FrInSe2 [C2/c] was studied in r²SCANh, where its net magnetic moment μ equals 0.00 μ_B/atom.
Within HSE, Li₅CuN₂ [P6/mmm] is found to have a net magnetic moment μ of 0.00 μ_B/atom.
RbBaCrF₅ [I4/mmm] was studied in r²SCAN+U+rVV10, where its net magnetic moment μ equals 0.00 μ_B/atom.
CsWO₂N [Pbcm] was studied in r²SCAN, where its net magnetic moment μ equals 0.00 μ_B/atom.